DFT results

We ran HSE06 on r2SCAN geometries on an O atom (neighbours Ga at 1.82 Å (which has 3 O), Zn at 1.95 Å (4 O), In at 2.07 Å (4 O); 2.79 Å from the defect) at an O vacancy (charge +1; the missing O was bonded to 2 In and 1 Ga; nearest metals Ga at 1.7 Å, In at 2.3 Å, In at 2.3 Å, Ga at 3.3 Å and Zn at 3.3 Å) in low-density amorphous InGaZnO$_{4}$ (4.75 g/cm³) (remark: not checked against measurements; a learned potential made the glass; this form is never the stable one in HSE06) and found that its oxygen-17 isotropic hyperfine coupling (HFC) is -79.3 MHz, its ¹⁷O HFC tensor principal value of least magnitude is -70.8 MHz, its intermediate-magnitude principal value of the ¹⁷O hyperfine tensor is -71.3 MHz and its ¹⁷O hyperfine tensor eigenvalue of greatest magnitude is -95.9 MHz.